Computed values

When gaseous Se(NHMe)2 (name: bis(methylamido)selenium) is calculated with binary-encounter-Bethe (BEB) theory on G0W0 levels//ωB97X-D3(BJ) (remark: not checked against measurements), the total electron ionization cross section at 10 eV is 0.431 Å², the total electron ionization cross section at 12 eV is 1.38 Å², the total electron ionization cross section at 15 eV is 3.05 Å², the total electron ionization cross section at 20 eV is 6.48 Å², the total electron ionization cross section at 30 eV is 11.3 Å² and the total electron ionization cross section at 50 eV is 15.1 Å².

We ran binary-encounter-Bethe (BEB) theory on G0W0 levels//ωB97X-D3(BJ) on gaseous PO(OH)2 (name: dihydroxooxophosphorus) (remark: not checked against measurements) and found that its total electron ionization cross section at 10 eV is 0.0159 Å², its total electron ionization cross section at 12 eV is 0.130 Å², its total electron ionization cross section at 15 eV is 0.687 Å², its total electron ionization cross section at 20 eV is 2.19 Å², its total electron ionization cross section at 30 eV is 4.73 Å² and its total electron ionization cross section at 50 eV is 7.23 Å².

When gaseous NiF(acac) (name: (acetylacetonato)fluoronickel) is calculated with binary-encounter-Bethe (BEB) theory on G0W0 levels//ωB97X-D3(BJ) (remark: not checked against measurements), the total electron ionization cross section at 10 eV is 0.0688 Å², the total electron ionization cross section at 12 eV is 0.461 Å², the total electron ionization cross section at 15 eV is 1.71 Å², the total electron ionization cross section at 20 eV is 5.22 Å², the total electron ionization cross section at 30 eV is 10.9 Å² and the total electron ionization cross section at 50 eV is 16.6 Å².

When gaseous PH2(SH) (name: (sulfanyl)phosphine) is calculated with binary-encounter-Bethe (BEB) theory on Hartree-Fock orbitals with an ωB97M-V threshold (remark: not checked against measurements), the total electron ionization cross section at 10 eV is 0.0208 Å² and the total electron ionization cross section at 12 eV is 0.710 Å².

When gaseous P(NH2)(OtBu)2 (name: aminobis(tert-butoxy)phosphine) is calculated with binary-encounter-Bethe (BEB) theory on Hartree-Fock orbitals with an ωB97M-V threshold (remark: not checked against measurements), the total electron ionization cross section at 10 eV is 0.322 Å², the total electron ionization cross section at 12 eV is 0.771 Å², the total electron ionization cross section at 15 eV is 2.68 Å², the total electron ionization cross section at 20 eV is 8.58 Å², the total electron ionization cross section at 30 eV is 18.1 Å² and the total electron ionization cross section at 50 eV is 26.6 Å².

We ran binary-encounter-Bethe (BEB) theory on G0W0 levels//ωB97X-D3(BJ) on gaseous Ir(NO) (name: nitrosyliridium) (remark: not checked against measurements) and found that its total electron ionization cross section at 10 eV is 0.850 Å², its total electron ionization cross section at 12 eV is 2.04 Å², its total electron ionization cross section at 15 eV is 3.68 Å², its total electron ionization cross section at 20 eV is 5.85 Å², its total electron ionization cross section at 30 eV is 8.71 Å² and its total electron ionization cross section at 50 eV is 10.9 Å².

When gaseous BCl(NEtMe) (name: chloro(ethylmethylamido)boron) is calculated with binary-encounter-Bethe (BEB) theory on G0W0 levels//ωB97X-D3(BJ) (remark: not checked against measurements), the total electron ionization cross section at 10 eV is 0.250 Å², the total electron ionization cross section at 12 eV is 0.730 Å², the total electron ionization cross section at 15 eV is 2.27 Å², the total electron ionization cross section at 20 eV is 5.94 Å², the total electron ionization cross section at 30 eV is 11.3 Å² and the total electron ionization cross section at 50 eV is 15.6 Å².

When gaseous tBuCHO (name: 2,2-dimethylpropanal) is calculated with binary-encounter-Bethe (BEB) theory on G0W0 levels//ωB97X-D3(BJ) (remark: not checked against measurements), the total electron ionization cross section at 10 eV is 0.00257 Å², the total electron ionization cross section at 12 eV is 0.189 Å², the total electron ionization cross section at 15 eV is 1.25 Å², the total electron ionization cross section at 20 eV is 4.43 Å², the total electron ionization cross section at 30 eV is 9.44 Å² and the total electron ionization cross section at 50 eV is 13.8 Å².

When gaseous NiBr (name: nickel monobromide) is calculated with binary-encounter-Bethe (BEB) theory on G0W0 levels//ωB97X-D3(BJ) (remark: not checked against measurements), the total electron ionization cross section at 10 eV is 0.159 Å², the total electron ionization cross section at 12 eV is 0.737 Å², the total electron ionization cross section at 15 eV is 1.82 Å², the total electron ionization cross section at 20 eV is 3.28 Å², the total electron ionization cross section at 30 eV is 5.27 Å² and the total electron ionization cross section at 50 eV is 7.08 Å².

When gaseous GeH3(NEt2) (name: (diethylamino)germane) is calculated with binary-encounter-Bethe (BEB) theory on G0W0 levels//ωB97X-D3(BJ) (remark: not checked against measurements), the total electron ionization cross section at 10 eV is 0.275 Å², the total electron ionization cross section at 12 eV is 0.652 Å², the total electron ionization cross section at 15 eV is 2.70 Å², the total electron ionization cross section at 20 eV is 7.08 Å², the total electron ionization cross section at 30 eV is 13.4 Å² and the total electron ionization cross section at 50 eV is 18.2 Å².

We ran binary-encounter-Bethe (BEB) theory on G0W0 levels//ωB97X-D3(BJ) on gaseous TaOBr2 (name: dibromooxotantalum) (remark: not checked against measurements) and found that its total electron ionization cross section at 10 eV is 0.0841 Å², its total electron ionization cross section at 12 eV is 0.418 Å², its total electron ionization cross section at 15 eV is 2.66 Å², its total electron ionization cross section at 20 eV is 6.24 Å², its total electron ionization cross section at 30 eV is 10.5 Å² and its total electron ionization cross section at 50 eV is 13.6 Å².

We ran binary-encounter-Bethe (BEB) theory on G0W0 levels//ωB97X-D3(BJ) on gaseous Se(NEtMe)2 (name: bis(ethylmethylamido)selenium) (remark: not checked against measurements) and found that its total electron ionization cross section at 10 eV is 0.818 Å², its total electron ionization cross section at 12 eV is 1.98 Å², its total electron ionization cross section at 15 eV is 4.74 Å², its total electron ionization cross section at 20 eV is 10.8 Å², its total electron ionization cross section at 30 eV is 19.6 Å² and its total electron ionization cross section at 50 eV is 26.4 Å².